Simulation summary

BaNaO₆TaZr in F-43m, no. 216 | GGA-PBEsol | calculated lowest direct bandgap 2.706 eV
AuCl₃CsCu in Ama2, no. 40, -1.6% uniaxial strain along [100] | GGA-PBE | calculated lowest direct bandgap 1.127 eV
AgNaO in I4/mmm, no. 139, started as I4/mmm | LAK | calculated lowest direct bandgap 1.849 eV
GeN₈Si₅ in Pm, no. 6 | GGA-PBEsol | calculated lowest direct bandgap 4.148 eV
tin carbide (SnC) in P6₃mc, no. 186 | HSE06@PBE | calculated lowest direct bandgap 1.529 eV
NaLi7O4 in Cm | HSEsol | calculated lowest direct bandgap 5.889 eV
zinc(II) selenide (ZnSe) in P4/nmm, no. 129 | HSE06 hybrid DFT | calculated lowest direct bandgap 2.622 eV; vs experiment: ZnSe (zincblende, F-43m): band gap 2.67 eV
zincblende magnesium sulphide | GGA-PBEsol | calculated lowest direct bandgap 3.327 eV
CO₆Si₂ in C222, no. 21 | DFT-LDA | calculated lowest direct bandgap 5.913 eV
Si6GeC5 in P31m, +1.5% uniaxial strain along [11-20] | r2SCAN meta-GGA | calculated lowest direct bandgap 1.863 eV
sodium hexafluoroarsenate (NaAsF₆) in R-3, no. 148 | GGA-PBE | calculated lowest direct bandgap 5.115 eV
Ga₂SSe, atomically thin sheet | PBE+D4 | calculated lowest direct bandgap 2.315 eV